Crystal	Space group	System	Method	Remark	Result
NiFe2	C2/m	-	DFT-r2SCAN	-	Ni local moment 0.90 μ_B
NaCo(SO4)2	C2/m	-	r2SCAN+U shifted to the HSE06 gap	-	calculated absorption threshold measured from the band-gap energy 0.15 eV; threshold energy for direct absorption of 10 per micrometer 2.58 eV; direct absorption coefficient at 589 nm 0.00 per μm; photovoltaic efficiency limit of a 0.5 μm film from direct optical transitions 14.1 %
zircon-type tantalum borate	-	-	GW (G₀W₀@r2SCAN)	-	calculated min. direct gap 5.66 eV; quasiparticle weight at the valence band maximum 0.77; QP renormalization factor Z_CBM 0.81; calculated band gap in the presence of spin-orbit coupling 5.62 eV; calculated Eg^dir (with SOC) 5.66 eV
Mg4AuGe	P4/mmm	-	DFT-r2SCAN	-	absolute value of the nuclear quadrupole coupling constant of germanium 11.9 MHz; highest zero-field quadrupole resonance frequency of the Ge nuclei 1.98 MHz
Fe2TlNaI8	C2/m	-	r2SCAN+U+rVV10	-	absolute local spin moment on Fe including SOC 3.81 μ_B
La2Pd4Sn3Sb	P-4m2	121Sb Mössbauer spectrum	DFT-r2SCAN	-	δIS (Sb, rel. to InSb) 0.53 mm/s; nuclear quadrupole coupling constant of antimony 7.30 mm/s; Sb-site Vzz -16.7 ×10²¹ V/m²; asymmetry parameter η of the Sb EFG tensor 0.00
Ga4NiCo2Mn	R-3m	-	DFT-r2SCAN	metallic, and in good metals electrons carry most of the heat	B/G ratio 3.09; longitudinal wave velocity 5.14 km s⁻¹; shear wave velocity 2.44 km s⁻¹; average sound velocity 2.75 km s⁻¹; θ_Debye 353 K; minimum phonon thermal conductivity 1.0 W/mK
HgYbO2	R-3m	-	DFT-HSE06	-	calculated band gap 0.0 eV
InMg3Sc2	Fmmm	-	DFT-r2SCAN	-	mean atoms-in-molecules (AIM) charge on Sc 0.98 e; mean atoms-in-molecules (AIM) charge on In -2.61 e
cubic pyrochlore Os2Ca2O7	-	-	DFT-r2SCAN	-	nearest-neighbour Os–O distance 1.94 angstrom; nearest-neighbour Ca–O distance 2.22 angstrom
Co6Fe	I4/mmm	-	DFT-r2SCAN	-	absorption cross section per unit volume of a small sphere in water from 400 to 700 nm 16 μm²/μm³; absorption cross section per unit volume of a small sphere in water from 700 to 1350 nm 4.8 μm²/μm³
AlZn15Ag4	P4/mmm	-	DFT-r2SCAN	-	mean atomic volume 15 Å³ per atom
AgIrLi2H6	P-3m1	-	DFT-r2SCAN	-	nearest-neighbour Ir–H distance 1.67 angstrom; nearest-neighbour Li–H distance 2.04 angstrom; nearest-neighbour Ag–H distance 2.22 angstrom
Al7Tl3S12	P21	-	DFT-r2SCAN	-	formation energy -1.2 eV per atom
LaMg3As3	R-3	-	r2SCAN+rVV10	-	calculated band gap 1.4 eV
ordered CaIr2Ge1.5Si0.5	P-4m2	-	DFT-r2SCAN	-	density of states at the Fermi level 0.40 per eV per atom